DFT results

AlInGa2S6 (R3) (+2.4% biaxial strain in the (0001) plane, other dimensions held) was studied in PET-OMat-S (machine-learned potential), where its energy difference ΔE with respect to the unstrained lattice equals 13.27 meV per atom and its mean in-plane stress σ$_∥$ (positive = tensile) equals 4.314 GPa.
Within optB88-vdW, Ag (Fm-3m) is found to have a bulk modulus K of 103 GPa. In the lab, it shows a bulk modulus of 100 GPa (fcc).